## MgPdF6(10-10) slab (R-3, no. 148), 7.2 Å film
DFT-r2SCAN results
average nearest-neighbor distance ⟨dNN⟩: 1.885 Å
film thickness t from the outermost nuclear positions: 7.396 Å
shortest nearest-neighbor distance: 1.830 Å

## Pd5Ag4(100) slab (I4/mmm, no. 139), 4.2 Å film
DFT-PBEsol results
N(E) within ~0.2 eV of EF: 1.265 states/eV per atom

## AgP2VS6, 2D sheet
DFT-HSE06 results
remark: not the ground state
ionization energy: 6.76 eV

## Pb4AsI5 (C2/m, no. 12)
DFT-PBEsol results
remark: without LO-TO splitting
highest optical phonon frequency at Γ: 146 cm^-1

## Ba2AuP, (110)-oriented film, about 8 Å thick (on the ordered crystal's own axes)
DFT-r2SCAN results
ionization energy: 2.95 eV

## TlAlPo2(101) slab (I4/mcm, no. 140), 10.7 Å film
DFT-r2SCAN results
conduction band minimum below the vacuum level: 3.62 eV

## Pb4CdS5(100) slab (I4/m, no. 87), 9.2 Å film
HISS results
ionization energy: 5.05 eV

## Ta6C5N (Amm2, no. 38)
DFT-PBEsol results
E_form: -0.36 eV/atom

## Ni5Ge, (100) film, about 11 Å thick, with Pt for the outermost Ni
DFT-HSE06 results
N(E) within ~0.2 eV of EF: 0.279 states/eV per atom
spin polarization near the Fermi level: -12.69 %
largest local magnetic moment (spin contribution): 1.067 μB

## GdPdSb, (10-10)-oriented film, about 8 Å thick, with Ni for the outermost Pd
HSE03 results
ionization energy: 4.60 eV

## Mg2TiIn3S8 (R-3m, no. 166), neutral missing S atom (v_S) (next to 3 In and 1 Mg), 28-atom cell
DFT-HSE06 results
remark: doubtful
calculated widest band gap in the vicinity of the Fermi level: 1.619 eV

## CsCaSbCl6 (P312)
DFT-r2SCAN results
volume per atom: 36.9 Å³ per atom